Simulation summary

Q: What does DFT-r2SCAN give for an O atom (bonded to 4 In; 3.87 Å from the defect) at an O vacancy (charge 0; the missing O was bonded to 3 In; nearest metals In at 1.8 Å, In at 1.9 Å, In at 2.7 Å, Zn at 3.0 Å and Zn at 3.3 Å) in amorphous ternary oxide containing indium and zinc in a mole ratio of 1 to 1 (remark: not checked against measurements; a learned potential made the glass; with the core hole its sign may differ)?
A: The initial-state chemical shift of the O 1s binding energy from its mean in the defect-free film is 0.07 eV and the initial-state oxygen 1s core-electron binding energy minus that of the same atom without the defect is -0.10 eV.

Q: What does r²SCAN ΔSCF on HSE06+D3(BJ) geometries give for an S atom (bonded to 3 Mo at 2.38 to 2.39 Å; 1.6 Å into the monolayer MoS2 from the interface) in a stack of single-layer MoS2 with an amorphous HfO2 overlayer (remark: atoms' shifts narrowly missed their lab check; one small model of the interface)?
A: The core-level S 2p binding-energy shift (relative to the mean line inside the monolayer MoS2) is 0.00 eV.

Q: What does r²SCAN+rVV10 with HSE06 band edges give for Al-site Co in ordered In0.75Al0.25As (P-43m) (ordered alloy, under the most favorable growth conditions for the defect, Δμ_Co = -0.22 eV and Δμ_Al = -0.85 eV relative to the elemental phases) (remark: not checked against measurements)?
A: The charge-state +2 formation energy (E_F at the VB maximum) is 2.22 eV, the charge-state -1 formation energy (E_F at the VB maximum) is 1.96 eV, the charge-state -2 formation energy (E_F at the VB maximum) is 3.58 eV and the defect formation energy at mid-gap is 1.44 eV.

Task: estimate the rev-vdW-DF2//r²SCAN+rVV10 result for the reaction N-H* + MoCl5 → N-MoCl4* + HCl at a full inhibitor layer of benzotriazole (bound by benzotriazole + NH2* → C6H4N3* + NH3; 3.4 per nm²) on amorphous Si3N4 surface with 4.3 NH2 nm⁻² and 4.3 NH nm⁻² (1.16 nm² surface unit cell) (remark: not checked against measurements; a higher saddle may lie on the way; an unconfirmed saddle; its edge-sharing tetrahedra may be unusually reactive; one patch of a glass that a learned potential made; the slab has a lower form).
Answer: apparent barrier (transition state vs. separated reactants) 1.95 eV, activation barrier relative to the adsorbed state 2.59 eV and TS energy on the inhibited surface relative to that on the uninhibited surface, each at its best site 2.79 eV

Task: estimate the rev-vdW-DF2 result for the dissociation of adsorbed MoOCl4 into adsorbed MoCl4 and O on NH-precovered Mo(110) (10.7 NH per nm²) (1.12 nm² surface supercell) (remark: this method missed its lab check on clean surfaces' barriers; the layer rearranges into a higher form than its reference, and a lower one may exist).
Answer: activation barrier relative to the adsorbed reactant 0.77 eV, apparent activation energy relative to the gas-phase reactant -2.63 eV and coverage-induced shift of the transition-state energy from its clean-surface value, both relative to the gas phase 3.29 eV

Q: What does r²SCAN with a full core hole give for an O atom (neighbours Ga at 1.87 Å (which has 5 O), In at 2.05 Å (5 O), In at 2.14 Å (6 O); 1.94 Å from the defect) at an O vacancy (charge +2; the missing O was bonded to 3 In; nearest metals In at 2.3 Å, In at 2.5 Å, In at 2.7 Å, In at 3.2 Å and Ga at 3.5 Å) in amorphous InGaZnO4 (cooled at 270 K/ps) (1 eV broadening, energy scale calibrated to ZnO's measured peak) (remark: not checked against measurements; a learned potential made the glass)?
A: The peak absorption cross section at the oxygen K edge (1st peak out of 4) is 0.83 Mb, the O K-edge XANES peak height (absolute cross section, 2nd of 4 peaks) is 0.69 Mb, the O K-edge NEXAFS cross section at the 3rd of 4 maxima is 0.93 Mb and the photoabsorption cross-section σ at O K-edge peak 4 of 4 is 0.38 Mb.

Task: estimate the RPBE-D3//r²SCAN+rVV10 result for GeH4/Ge(100)-p(2×2), clean surface with buckled dimers (coverage 0.78 per nm², reacted: split into GeH3 (on Ge) and H (on Ge), 1 Ge-H bond opened) (remark: the same calculation in r2SCAN+rVV10 missed its lab check; other products may be lower).
Answer: reactive adsorption energy relative to the gas-phase molecule (negative = exothermic) -0.97 eV

Task: estimate the PBEsol on r²SCAN+rVV10 geometries result for Dy-doped rutile TiO2 with 2 Dy replacing Ti and 1 O vacancy per 12 formula units (lowest in energy of the arrangements tried, relaxed to σ_ij = 0, P1 space group, indexed on the ideal rutile cell with a ≤ b) (remark: not checked against measurements; the rutile cell is partly reconstructed; the rutile cell can't hold a distortion that may lower it).
Answer: a-axis Born effective charge averaged over the Dy atoms 4.17 e, site-averaged b-axis Born effective charge of dysprosium 4.09 e, Born effective charge along c averaged over all Dy ions 4.89 e, a-axis Born effective charge averaged over the Ti atoms 5.35 e, site-averaged b-axis Born effective charge of titanium 5.41 e and Born effective charge along c averaged over all Ti ions 6.20 e

Task: estimate the scalar-relativistic r²SCAN result for an isolated pair of neutral Mg and Mo atoms (lowest electronic state found).
Answer: highest occupied orbital eigenvalue ε_H at 0.2 Å -3.04 eV, highest occupied orbital eigenvalue ε_H at 0.25 Å -3.09 eV, highest occupied orbital eigenvalue ε_H at 0.3 Å -3.60 eV, highest occupied orbital eigenvalue ε_H at 0.35 Å -3.54 eV, highest occupied orbital eigenvalue ε_H at 0.4 Å -3.28 eV and highest occupied orbital eigenvalue ε_H at 0.45 Å -3.87 eV

Task: estimate the DFT-HSE06 result for Ga-site K in wurtzite GaN (P6_3mc) (overall spin moment 1 μB when the defect charge is +1, 2 μB when it is 0) (remark: the spin is unsure; may be a broken-symmetry spin state; the carrier changes its orbital on the way; from an extrapolated curve; such barriers missed their lab check, and real ones can be far lower).
Answer: classical barrier for hole capture at charge state 0 (configuration-coordinate diagram) 0.01 eV

Q: What does harmonic transition-state theory on r²SCAN+rVV10//rev-vdW-DF2 give for the reaction HCOOH* → CHOH* + O* on Rh(211) precovered with 1.7 hfac per nm² (1.78 nm² cell, hfac: hexafluoroacetylacetonate) (remark: the same calculation in rev-vdW-DF2 missed its lab check on clean surfaces' barriers; the search may have missed a lower arrangement of the layer; the slab's lower magnetic state isn't used)?
A: The log10 of the forward rate constant in s⁻¹ at 200 °C is -0.2, the log10 of the forward rate constant in s⁻¹ at 300 °C is 2.0, the log10 of the forward rate constant in s⁻¹ at 400 °C is 3.5 and the log10 of the site-normalized backward rate constant in s⁻¹ at unit coverages, 300 °C is 3.0.

Task: estimate the scalar-relativistic r²SCAN result for an isolated Y⁰–Ru⁰ atom pair (lowest electronic state found, interaction energy divided by the bare nuclear Coulomb repulsion) (remark: not checked against measurements).
Answer: φ(r = 0.3 Å) 0.125, φ(r = 0.35 Å) 0.0990, φ(r = 0.4 Å) 0.0805, φ(r = 0.45 Å) 0.0636, φ(r = 0.5 Å) 0.0507 and φ(r = 0.6 Å) 0.0340

Q: What does HISS give for an O vacancy holding one H in amorphous Ga-Zn oxide (Ga:Zn = 1:5) (remark: a learned potential made the glass; not checked against measurements; some of its traps are shallow in r2SCAN, and may ionise in a larger cell)?
A: The standard deviation among sites of the thermodynamic charge transition level (+1/-1) is 0.21 eV and the standard deviation over sites of the transition level ε(+1/-1), including any exothermic hop at each charge is 0.22 eV.

Task: estimate the r²SCAN+rVV10 result for WCl5 adsorbed on the hydroxylated (-111) surface of monoclinic HfO2 carrying 2.3 terminal OH, 2.3 bridging OH and 2.3 H2O per nm² (molecular adsorption, coverage 0.76 nm⁻²) (remark: a bond of the surface opens).
Answer: net Bader charge of the adsorbate -0.50 e, VL shift upon adsorption 1.10 eV and magnitude of the net Hirshfeld spin moment on the adsorbate 1.02 μ_B

Task: estimate the ωB97X-D3(BJ) result for gaseous V(OiPr)3 (name: triisopropoxovanadium).
Answer: zero-point vibrational energy 8.051 eV

Task: estimate the r²SCAN-D4//ωB97X-D3(BJ) result for the Ag(NH3) + Cl⁺ + 2e⁻ channel in the electron ionization of gas-phase AgCl(NH3) (remark: not checked against measurements).
Answer: 0 K thermochemical threshold energy 17.25 eV

Task: estimate the a collision-limit estimate on ωB97M-V//PBE0-D3(BJ) result for the gas-phase reaction TiCl3(OH) → TiCl3 + OH (remark: not checked against measurements).
Answer: upper bound on log10(k∞/s⁻¹) at 200 °C -27.7, upper bound on log10(k∞/s⁻¹) at 300 °C -20.0 and upper bound on log10(k∞/s⁻¹) at 400 °C -14.5

Task: estimate the r²SCAN+rVV10 result for the reaction Si-CH3 + CH3OH → Si-OCH3 + CH4 of one molecule with one Si-CH3 bond in organosilica glass (SiCOH) with Si:CH3 = 3:2 (model composition Si27C18O45H54) (one representative bond, no molecule present yet, d(Si–C) = 1.85 Å, attacked Si bound to 3 O + 1 C, leaving C to 3 H + 1 Si, angles to the bond at C = 111°, 111°, 111°) (remark: the glass is a bond-switching model).
Answer: partial charge of the attacked silicon from Bader analysis 3.16 e and Bader effective charge of the departing C atom -0.72 e

Q: What does DFT-r2SCAN give for O-site F neighboring a vacant O site in alpha-quartz O2Si (charge state -1) (remark: such values missed their lab check)?
A: The initial-state shift in O 1s core-electron binding energy (ΔCEBE) from its perfect-crystal value, for a single atom 3.3 Å from the defect center is -0.59 eV, the initial-state shift in O 1s core-electron binding energy (ΔCEBE) from its perfect-crystal value, for a single atom 4.0 Å from the defect center is -0.63 eV, the initial-state shift in O 1s core-electron binding energy (ΔCEBE) from its perfect-crystal value, for a single atom 4.3 Å from the defect center is -0.69 eV, the O 1s binding energy shift from the defect-free crystal in the initial-state approximation, for one atom 4.4 Å from the defect centre (lower value of 2 site types at this distance) is -0.81 eV, the initial-state O 1s core-level shift (CLS, binding-energy scale) from pristine bulk for one atom in the shell 4.4 Å from the defect center, higher in value of the shell's 2 site classes is -0.65 eV and the initial-state shift in O 1s core-electron binding energy (ΔCEBE) from its perfect-crystal value, for a single atom 5.2 Å from the defect center is -0.62 eV.

Q: What does r²SCAN+rVV10//rev-vdW-DF2 give for cyclo[CH2CH2CH2CH2CH2] adsorbed on Si-terminated TiSi(210) (axes b < c < a) (remark: the same calculation in rev-vdW-DF2 missed its lab check on binding energies)?
A: The harmonic Gibbs free energy of adsorption at 10 Pa and 200 °C is 0.60 eV, the harmonic Gibbs free energy of adsorption at 10 Pa and 300 °C is 0.83 eV and the harmonic Gibbs free energy of adsorption at 10 Pa and 400 °C is 1.07 eV.

Q: What does DFT-HSE06 give for P on Si's site next to a vacancy of C in 4H-SiC (P63mc) (4H polytype, charge 0, spin 1/2, on the quasi-cubic site of C and the quasi-cubic site of Si, about Cs symmetry, nucleus: Si with 4 C at 1.88 to 1.89 Å, 3.06 Å from the atom with the most spin, mean of 2 alike) (remark: the isotropic part lacks core polarization)?
A: The ²⁹Si HFC A_xx (principal value of smallest magnitude) is -27.8 MHz, the intermediate-magnitude principal value of the ²⁹Si hyperfine tensor is -28.6 MHz and the largest-magnitude principal component of A(²⁹Si) is -35.0 MHz.

Q: What does B3LYP-D4/C-PCM give for the second transition state in the aqueous cleavage of the Zr-O bond of Zr(OH)3-OZr(OH)3 (a cluster model of ZrO2) by H2O2 (keeping its O-O bond) (3 further explicit waters, etchant at 1 mol/L, a path on which the metal first binds the new group; at this point: H transfer)?
A: The length of the Zr–O bond to the leaving group is 1.939 Å and the imaginary frequency magnitude is 612 cm-1.

Q: What does ωB97X-D3(BJ) give for gaseous Mo(CO)(PMe3)⁺ (sextet, cation of: carbonyl(trimethylphosphine)molybdenum)?
A: The zero-point vibrational energy is 3.335 eV.

Q: What does HSE06 on r²SCAN+rVV10 geometries give for HfO2 doped with 6.25% Mo (cation-site basis) in the polar orthorhombic Pca2_1 phase, with 3.12% cation vacancies (cation-site basis) as charge compensation (cell relaxed to zero stress, single Hf29Mo2O64 SQS, lowest-energy polarization inversion path found with no imposed uniformity, 32 f.u.) (remark: the saddle is unconfirmed)?
A: The calculated band gap (at the transition state) is 3.48 eV.

Q: What does CCSD(T)//ωB97X-D3(BJ) give for the dissociation of an isolated CrOBr2 molecule into CrBr2 and O⁻ upon capture of a free electron (remark: not checked against measurements; some of this molecule's thresholds have a large triples correction; spin-contaminated)?
A: The 0 K thermochemical threshold energy is 3.59 eV.

Q: What does B3LYP-D4/C-PCM give for the first intermediate on the reaction profile for Hf-O bond breaking in water with H2SO4 as the etchant (HfO2 represented by the Hf(OH)3-OHf(OH)3 cluster) (3 further explicit waters, etchant at 1 mol/L, its parts already together, a path on which the metal first binds the new group; at this point: with the bond whole and a new group other than water on the metal)?
A: The length of the Hf–O bond to the leaving group is 2.152 Å.

Q: What does optB88-vdW//r²SCAN+rVV10 give for the reaction [CHO2]* + MoCl5 → Cl* + [CHO2]MoCl4* at a full inhibitor layer of HCOOH (bound by HCOOH → CHO2* + ½ H2; 7.4 per nm²), less one molecule per cell, on bare W(110) (1.48 nm² cell) (remark: not checked against measurements)?
A: The apparent barrier (transition state vs. separated reactants) is -0.90 eV, the activation barrier relative to the adsorbed state is 1.08 eV and the reaction energy from the separated reactants to the adsorbed products is -1.66 eV.

Task: estimate the r²SCAN molecular dynamics result for a recoil event initiated on the silicon sublattice of Si (Fd-3m) (single 14.3 eV recoil along [-0.6 1 -0.49] in a 144-atom cell at 0 K, 4-fold Si coordination, launched 18° from the vector to a bonded neighbour, initial line of flight passing 0.7 Å from the Si atom 2.2 Å ahead).
Answer: PE at 37.55 fs, referenced to the perfect lattice 7.98 eV and PE at 55.81 fs, referenced to the perfect lattice 10.19 eV

Task: estimate the DFT-PBEsol result for the WC-type WC (10-13) twin boundary (remark: not checked against measurements).
Answer: ideal work of separation 7.18 J/m^2

Task: estimate the r²SCAN+rVV10 result for the reaction C5H13O2Si* + H2 → C5H14O2Si + H* at a full inhibitor layer of trimethoxy(propyl)silane (bound by Si(nPr)(OMe)3 → SiC5H13O2* + CH3O*; 1.7 per nm²) on bare TiN(100) (1.78 nm² cell) (remark: this method missed its lab check on layers' densities and losses).
Answer: reaction energy between isolated reactants and isolated products 2.23 eV

Q: What does DFT-HSE06 give for interstitial H in zinc-blende ZnS (F-43m) (in its lowest form at each charge) (remark: not checked against measurements)?
A: The shift of the defect formation energy on -1.5% hydrostatic volume change, q = +1, Fermi level pinned at the valence band maximum is 101 meV, the shift of the defect formation energy on +1.5% hydrostatic volume change, q = +1, Fermi level pinned at the valence band maximum is -99 meV, the strain-induced change in formation energy of the defect in charge state +1 with the Fermi level at the valence band maximum, most favourable orientation, (001) biaxial strain of +2% is -28 meV, the strain-induced shift in formation energy for the lowest-energy defect orientation, uniaxial stress along [110], -1% strain, q = +1, E_F = E_VBM is 60 meV and the strain-induced shift in formation energy for the lowest-energy defect orientation, uniaxial stress along [110], +1% strain, q = +1, E_F = E_VBM is -16 meV.

Task: estimate the harmonic transition-state theory on rev-vdW-DF2 result for HCOOH* → HCO* + OH* on Ir(211) (remark: this method missed its lab check on barriers).
Answer: log10 of the forward rate constant in s⁻¹ at 200 °C 7.0, log10 of the forward rate constant in s⁻¹ at 300 °C 7.8, log10 of the forward rate constant in s⁻¹ at 400 °C 8.4, log10 of the site-normalized backward rate constant in s⁻¹ at unit coverages, 300 °C 0.1 and base-10 logarithm of the reactive sticking coefficient at 300 °C -0.1